Simulation summary

Crystal  Symmetry  Case  Theory  Result  measured
trigonal Te  P3221, no. 154  uniaxial [0001] strain of +2.4%  PBE  min. optical phonon freq. at Γ (imag. as negative) 78.78 cm⁻¹  -
ordered W0.5Mo0.5SSe  P3m1, no. 156  (0001) biaxial strain, ε = +4.5%  SevenNet-l3i5+D3(BJ) (machine-learned potential)  min. optical phonon freq. at Γ (imag. as negative) 18.02 cm⁻¹  -
CO2  P6222  -  PET-OMat-S (machine-learned potential)  min. optical phonon freq. at Γ (imag. as negative) -245.0 cm⁻¹  -
Ge-II  -  -  PET-OMAD-S (machine-learned potential)  min. optical phonon freq. at Γ (imag. as negative) 75.85 cm⁻¹  -
2H-CSi  -  -  PBEsol  min. optical phonon freq. at Γ (imag. as negative) 253.4 cm⁻¹; ε∞ (isotropic average) 7.156  electronic permittivity = 6.84 (2H, along c)
HfMoSi4  Cmme, no. 67  -  PET-OMAD-S (machine-learned potential)  min. optical phonon freq. at Γ (imag. as negative) 87.79 cm⁻¹  -
C3Si2Ti  P3m1, no. 156  -  PET-OMat-S (machine-learned potential)  min. optical phonon freq. at Γ (imag. as negative) 123.1 cm⁻¹  -
ordered ScGa0.5Al0.5Se3  R3, no. 146  -  PBEsol  min. optical phonon freq. at Γ (imag. as negative) 76.01 cm⁻¹  -
WO3  P4/nmm  -3% biaxial strain in the (110) plane  PBEsol  min. optical phonon freq. at Γ (imag. as negative) -276.6 cm⁻¹  -
Ba2O6SnTi  Fm-3m, no. 225  under 4 GPa  PET-OMat-S (machine-learned potential)  min. optical phonon freq. at Γ (imag. as negative) 123.8 cm⁻¹  -
AlGaInSb3  P3m1, no. 156  uniaxial [11-20] strain of +3.6%  MACE-MPA-0 (machine-learned potential)  min. optical phonon freq. at Γ (imag. as negative) 38.00 cm⁻¹  -
wurtzite AlP  P63mc  -1% biaxial strain in the (0001) plane  r2SCAN  min. optical phonon freq. at Γ (imag. as negative) 112.7 cm⁻¹  -